Computed values

amorphous HfO2 with 6.7 OH per nm², reaction O-H* + Hf(MeCp)2Me2 → O-Hf(MeCp)2Me* + CH4 (Hf(MeCp)2Me2 = dimethylbis(methylcyclopentadienyl)hafnium) at a full inhibitor layer of acetylacetone (enol) (bound by Hacac + OH* → C5H7O2* + H2O; 3.3 per nm²), less one molecule per cell,, 1.19 nm² cell by rev-vdW-DF2//r2SCAN+rVV10 (remark: not checked against measurements; a surface atom is drawn up, over an unknown barrier; one patch of a glass that a learned potential made) -> ΔE, separated reactants → adsorbed products -0.98 eV, ΔE, separated reactants → separated products -0.92 eV
amorphous SiO2 with 4.1 OH/nm², reaction O-H* + Ru(tmm)(CO)3 → O-Ru(CO)3(tmm·H)* (Ru(tmm)(CO)3 = tricarbonyl(trimethylenemethane)ruthenium) at a full inhibitor layer of benzoic acid (bound by PhCOOH + OH* → C7H5O2* + H2O; 3.4 per nm²), less one molecule per cell,, in-plane cell area 1.45 nm², pressure of the gas 10 Pa by transition-state theory on optB88-vdW//r2SCAN+rVV10 (remark: not checked against measurements; one patch of a glass that a learned potential made; the slab has a lower form; with estimated vibrations) -> log10 of the forward rate constant from the adsorbed state (s⁻¹) at 250 °C -6.1
amorphous WO3 with 4.1 OH per nm² (a model of tungsten's native oxide), carrying the product of O-H* + Mo(NtBu)2(NMe2)2 → O-Mo(NtBu)2(NMe2)* + HNMe2, H2 adsorbed, in-plane cell area 1.46 nm², pressure of the gas 10 Pa by transition-state theory on r2SCAN+rVV10 (remark: not checked against measurements; one patch of a glass that a learned potential made; the precursor's own reaction is doubtful) -> log10 θeq of the intact molecule at 250 °C, neglecting reactions -7.8
bare W(110), reaction Hf(NMe2)4 → C8H23HfN4* + H* (by C-H scission; Hf(NMe2)4 = tetrakis(dimethylamido)hafnium) at a full inhibitor layer of pentanenitrile (bound by BuCN → C5H8N* + ½ H2; 2.7 per nm²), 1.48 nm² cell by rev-vdW-DF2//r2SCAN+rVV10 (remark: not checked against measurements) -> apparent activation energy relative to the separated reactants 0.35 eV, Ea from the adsorbed state 1.12 eV, change in transition-state energy on inhibition, inhibited minus uninhibited, most favourable site on each surface 3.39 eV